DFT results

r2SCAN gives the (301) surface of LaPd8Cu4 [I4/mmm] a surface energy of 1.63 J/m².
r2SCAN+rVV10 predicts that the (011) facet of RbTbZnTe3 [Cmcm] has a surface energy of 0.42 J/m².
r2SCAN gives the (110) facet of La3HgO [Imma] a surface energy of 0.90 J/m².
r2SCAN gives the (02-21) facet of Ca2InTaO6 [R3] a surface energy of 1.41 J/m².
r2SCAN+rVV10 gives the (101) surface of ScSbTe [Pnma] a surface energy of 0.68 J/m².
r2SCAN+rVV10 predicts that the (101) surface of BaAg2SiS4 [I-42m] has a surface energy of 0.64 J/m².
r2SCAN gives the (100) surface of BaMg5Au3 [Cmcm] a surface energy of 0.80 J/m².
r2SCAN predicts that the (112) facet of Sc2Co2Al [Immm] has a surface energy of 1.63 J/m².
r2SCAN+rVV10 gives the (111) facet of Ga4Sb3P [P-43m] (remark: may be polar) a surface energy of 0.89 J/m².
r2SCAN+rVV10 gives the (20-1) surface of Sr3CaTi4O12 [C2] a surface energy of 1.41 J/m².
r2SCAN+rVV10 gives the (310) facet of Pr4SnBi2 [I-42d] a surface energy of 1.01 J/m².
r2SCAN gives the (101) surface of SrMgSn [Pnma] a surface energy of 0.67 J/m².
r2SCAN predicts that the (211) facet of Sc4Ni4Ge7 [I4/mmm] (NM calculation) has a surface energy of 1.37 J/m².
r2SCAN gives the (110) facet of ZrMo2Al4 [I4/mmm] a surface energy of 2.02 J/m².
r2SCAN predicts that the (10-2) facet of monoclinic SrAl2O4 has a surface energy of 1.45 J/m².
r2SCAN+rVV10 predicts that the (103) surface of defect chalcopyrite HgGa2Te4 [I-4] has a surface energy of 0.48 J/m².